Computed values

* AlBCO (space group #156), nanosheet, 3 layers: rev-vdW-DF2 cleaving energy 0.45 J/m2
* (100)-oriented Ga$_3$AsSb$_2$ surface (space group #44), 4.3 Å film: DFT (LDA) ionisation energy 5.04 eV
* ordered Zr$_{0.25}$Ti$_{0.75}$O$_2$ (space group #8), neutral zirconium antisite on the titanium site (site 2 of 3), 36-atom cell, from the pure elements: SevenNet-0 (machine-learned potential) E$_{form}$ -0.73 eV
* BaSrZrTiO6 (space group F-43m): DFT-PBEsol (remark: doubtful) directional harmonic mean hole mass ⟨1/m$_h$*⟩⁻¹ 1.159 m₀
* (100)-oriented R-Nb$_2$O$_5$ surface, 19.3 Å film: RPBE (remark: doubtful: it includes the strain energy of another functional's geometry) surface energy 0.39 J/m2
* CuAlTe2 (space group I-42d), (110) surface, 8.6 Å film: DFT-PBE ionisation energy 5.02 eV
* BaWO$_4$ (barium tungsten oxide) (space group #15), nitrogen at the oxygen position, 1 in 16: DFT-PBEsol (remark: doubtful: it relaxed to a cell whose proportions differ from the given one's by over 8%) substitutional energy 5.20 eV
* KCuMnS$_2$ (potassium copper manganese sulfide) (space group #119): MACE-MPA-0 (machine-learned potential) C44 4.26 GPa, Poisson's ratio (Hill) 0.326, polycrystalline longitudinal elastic wave velocity v$_l$ 3.495 km/s, v$_t$ (polycrystal) 1.776 km/s, elastic Debye temperature θ$_D$ 212.5 K